DFT results

## reaction Rh(CH2CHCH2)(CO)2(g) + 2 H2O(g) → Rh(s) + 2 CO2(g) + 3/2 C2H2(g) + 3 H2(g)
ωB97M-V with measured sublimation enthalpies results
remark: this method missed its lab check
enthalpy change of the reaction at 298 K: 2.25 eV

## the reaction 2 Ir(CH2CHCH2)(CO)3(g) + 9 AlH(CH3)2(g) → Ir2Al9(s) + 12 C2H2(g) + 6 CO(g) + 49/2 H2(g)
ωB97M(2) with measured sublimation enthalpies and rev-vdW-DF2's formation energy of the solid results
remark: the same calculation in ωB97M-V missed its lab check
enthalpy change of the reaction at 298 K: 26.63 eV

## reaction Ru(PhEt)(chd)(g) → Ru(s) + 5/6 cyclo[C(CHCH2)CHCHCHCHCH](g) + C6H6(g) + 4/3 CH4(g), PhEt: ethylbenzene, chd: 1,3-cyclohexadiene
ωB97M-V with measured sublimation enthalpies results
remark: this method missed its lab check
enthalpy change of the reaction at 298 K: -1.39 eV

## the reaction NbH3Cp2(g) + 2 SiH4(g) → NbSi2(s) + 5 C2H2(g) + 11/2 H2(g)
CCSD(T) with measured sublimation enthalpies and rev-vdW-DF2's formation energy of the solid results
enthalpy change of the reaction at 298 K: 8.07 eV

## reaction Mo((CH3)3CN)2(N(CH3)2)2(g) + 12 H2O(g) → Mo(s) + 12 CO(g) + 27 H2(g) + 2 N2(g)
ωB97M-V with measured sublimation enthalpies results
remark: this method missed its lab check
enthalpy change of the reaction at 298 K: 17.55 eV

## reaction Co(iPr-dad)2(g) + 4 SiH3Cl(g) → CoSi2(s) + 8/3 CH3CCH(g) + 2 SiCl2(g) + 2 CH3CN(g) + C2H4(g) + 2 HCN(g) + 32/3 H2(g), iPr-dad: 1,4-diisopropyl-1,4-diazabutadiene
ωB97M-V with measured sublimation enthalpies and rev-vdW-DF2's formation energy of the solid results
remark: this method missed its lab check
enthalpy change of the reaction at 298 K: 11.44 eV

## the reaction NbF5(g) + 5/3 SiH3CH3(g) → Nb(s) + 5/3 SiF3CH3(g) + 5/2 H2(g)
ωB97M(2) with measured sublimation enthalpies results
remark: the same calculation in ωB97M-V missed its lab check
enthalpy change of the reaction at 298 K: -3.07 eV

## reaction 2 RuCp2(g) + 6 SiH3Cl(g) → Ru2Si3(s) + 3 SiCl2(g) + 10 C2H2(g) + 9 H2(g)
CCSD(T) with measured sublimation enthalpies and rev-vdW-DF2's formation energy of the solid results
enthalpy change of the reaction at 298 K: 19.74 eV